[PET-MAD-S 1.6+D3(BJ) (machine-learned potential)] half-Heusler HfPtGe: longitudinal speed of sound in a polycrystal = 4.259 km/s, transverse speed of sound in a polycrystal = 2.066 km/s, elastic Debye temperature = 259.6 K
[DFT-PBEsol] BeGeCTe (I212121, #24): longest distance from Te to its first shell of neighbours = 2.599 Å
[DFT-PBE] TaNb3C4 (Cmmm, #65): density of states within about 0.2 eV of the Fermi level = 0.349 states/eV per atom
[DFT-PBE] PbSnSTe (R3m, #160), +2.4% biaxial strain in (0001), no Poisson relaxation: theoretical band gap = 0.44 eV
[DFT-PBE] Sr3TiRu2O9 (Cmmm), +1.5% uniaxial strain along [100]: density of states within about 0.4 eV of the Fermi level = 0.354 states/eV per atom, spin polarisation near the Fermi level = -20.25 %, largest spin moment on one atom = 1.218 μB, energy relative to the unstrained cell = 1.866 meV/atom, uniaxial stress, positive in tension = 3.187 GPa
[DFT-PBEsol] AuAg2PdIn (R3m, #160): density of states within about 0.2 eV of the Fermi level = 0.310 states/eV per atom
[PET-OMat-S (machine-learned potential)] CdZnSeTe (P3m1), -0.5% biaxial strain in the (0001) plane (remark: without LO-TO splitting): highest zone-center phonon = 170 cm⁻¹
[PET-MAD-S 1.6 (machine-learned potential)] InN (P63/mmc, #194): bulk modulus = 172 GPa; vs lab value: InN (wurtzite, P63mc): bulk modulus = 140 GPa (300 K, adiabatic, derived from measured elastic constants)
[DFT (LDA)] TiPtS2Se2 (P-3m1), on the lattice of SnPtS2Se2 (remark: doubtful): density of states within about 0.2 eV of the Fermi level = 0.240 states/eV per atom
[GFN1-xTB (tight binding)] GeSi5 (P2/m), at 1 GPa: theoretical band gap = 0.36 eV
[MACE-MPA-0 (machine-learned potential)] In2Al3NAs4 (Cm, #8): lowest optical phonon at the zone centre (negative if imaginary) = 56.72 cm⁻¹
[PBE+D3(BJ)] TaMo3Se5Te3 (Pm): density = 7.961 g/cm³, mean distance to the nearest neighbour = 2.586 Å, lattice constant a = 5.878 Å, lattice constant b = 3.388 Å, lattice constant c = 13.06 Å, β of the conventional cell = 90.00 °